DFT results

- monoclinic ZrO2 (P2_1/c), nitrogen replacing oxygen neighboring titanium replacing zirconium (N_O–Ti_Zr), charge +2, spin 1/2, on the O site with 3 Zr at a mean 2.09 Å, about C1 symmetry, nucleus: Zr with 7 O at 2.07 to 2.28 Å, 3.12 Å from the atom with the most spin: HSE06 (remark: hardly checked against measurements for such a metal; the isotropic part is numerically unsure by about 3 MHz; the isotropic part lacks core polarization) A(⁹¹Zr) principal value (smallest in magnitude) -11.7 MHz, A(⁹¹Zr) principal value (middle in magnitude) -11.8 MHz, zirconium-91 principal hyperfine coupling (largest in magnitude) -17.7 MHz